First-principles data

low quartz (silica), S at the O position next to Zr at the Si position, total spin moment of 0 μB in the +2 charge state and 1 μB in the +1 charge state, with a metastable structure in the +2 charge state by DD-r2SCAN (remark: it has rearranged away from the named sites; a lower electronic state was found; one vibration describes it poorly; such values missed their lab check) → Huang-Rhys parameter for charge state +2, from the relaxed geometry of charge state +1 57, effective phonon energy at charge +2, +2/+1 configuration coordinate 41 meV, Huang-Rhys parameter for charge state +1, from the relaxed geometry of charge state +2 180, effective phonon energy at charge +1, +2/+1 configuration coordinate 21 meV, PL FWHM (0 K, electron capture, initial charge +2) 0.79 eV
monoclinic hafnium oxide (P21/c, monoclinic), Mg at the Hf position next to a vacant O site, O site in a shell of 3 Hf, mean radius 2.08 Å, charge states +2 and +1 with net moments of 0 μB and 1 μB respectively by HISS (remark: one charge is never the lowest (negative U); one vibration describes it poorly; from an extrapolated curve; such values missed their lab check) → Huang-Rhys parameter for charge state +2, from the relaxed geometry of charge state +1 43
gallium nitride, F at the N position next to S at the N position, total spin moment of 0 μB in the +3 charge state and 1 μB in the +2 charge state, with a metastable structure in the +3 charge state by HISS (remark: one charge is never the lowest (negative U); the pair isn't bound at some charges; one vibration describes it poorly; such values missed their lab check) → Huang-Rhys parameter for charge state +3, from the relaxed geometry of charge state +2 54, effective phonon energy at charge +3, +3/+2 configuration coordinate 28 meV, effective phonon energy at charge +2, +3/+2 configuration coordinate 31 meV, emission linewidth at 0 K for hole capture by the +2 charge state 0.50 eV
rutile SnO2 (P42/mnm), S on O's site, net spin 0 μB at charge +2 and 1 μB at charge +1, in a metastable form at charge +2 by HISS (remark: one charge is never the lowest (negative U); a lower electronic state was found; one vibration describes it poorly; such values missed their lab check) → Huang-Rhys parameter for charge state +2, from the relaxed geometry of charge state +1 42, effective phonon energy at charge +2, +2/+1 configuration coordinate 65 meV, effective phonon energy at charge +1, +2/+1 configuration coordinate 32 meV